First-principles data

formula, space group, functional, remark, highest optical phonon frequency at Γ [cm⁻¹]
MgZn3S2Te2, Amm2, PBEsol+D3(BJ), without LO-TO splitting, 359
CaCo2O6, P-31m, MACE-MPA-0 (machine-learned potential), doubtful: it relaxed to a cell whose proportions differ from the given one's by over 8%; without LO-TO splitting, 530